[DFT (PBE)] YLaN2 (C2/m), +2.25% shear strain between [010] and [001]: mean distance to the nearest neighbour = 2.482 Å, shortest distance from La to its first shell of neighbours = 2.538 Å, longest distance from La to its first shell of neighbours = 2.681 Å
[DFT (PBEsol)] ZnHgTe2 (R3m), +3% biaxial strain in the (0001) plane, other dimensions held: mean distance to the nearest neighbour = 2.725 Å, shortest distance from Hg to its first shell of neighbours = 2.834 Å, longest distance from Hg to its first shell of neighbours = 2.839 Å
[PBE+D3(BJ)] MoZrPBr (Pmm2), on the lattice of ZrMoPI: mean distance to the nearest neighbour = 2.614 Å, mean distance from the Br site to its 4 nearest neighbours = 2.922 Å
[DFT (PBEsol)] antiperovskite InLa3N, +2.4% biaxial strain in the (001) plane, other dimensions held: mean distance to the nearest neighbour = 2.775 Å, shortest distance from In to its first shell of neighbours = 3.624 Å, longest distance from In to its first shell of neighbours = 3.667 Å
[DFT (r2SCAN)] W3Ge2Si4 (Fmm2), +1.6% biaxial strain in the (010) plane, other dimensions held: mean distance to the nearest neighbour = 2.616 Å, shortest distance from Si to its first shell of neighbours = 2.599 Å, longest distance from Si to its first shell of neighbours = 2.760 Å
[DFT (PBE)] SnGeSc4Te8 (C222), +3% biaxial strain in the (001) plane, other dimensions held: mean distance to the nearest neighbour = 2.949 Å, shortest distance from Ge to its first shell of neighbours = 2.953 Å, longest distance from Ge to its first shell of neighbours = 3.158 Å
[DFT (PBEsol)] FeZnLaO4 (R3m), on the lattice of LuZnFeO4: mean distance to the nearest neighbour = 1.928 Å, mean distance from the La site to its 6 nearest neighbours = 2.288 Å
[DFT (PBEsol)] AlScIn2N4 (R3m), on the lattice of Y2ScAlN4: mean distance to the nearest neighbour = 2.264 Å, mean distance from the In site to its 6 nearest neighbours = 2.350 Å
[DFT (r2SCAN)] SnAuCdLi (F-43m), on the lattice of LiMgAuSn: mean distance to the nearest neighbour = 2.869 Å, mean distance from the Cd site to its 8 nearest neighbours = 2.869 Å
[rev-vdW-DF2] ReWS4 (P-6m2), on the lattice of WReSe4: mean distance to the nearest neighbour = 2.425 Å, mean distance from the S site to its 3 nearest neighbours = 2.425 Å
[DFT (PBEsol)] Sn3CdO4 (P3m1), on the lattice of CdZn3O4: mean distance to the nearest neighbour = 2.080 Å, mean distance from the Sn site to its 4 nearest neighbours = 2.119 Å
[DFT (PBEsol)] ScCu2GaO4 (P-3m1), on the lattice of ScCu2InO4: mean distance to the nearest neighbour = 1.927 Å, mean distance from the Ga site to its 6 nearest neighbours = 2.111 Å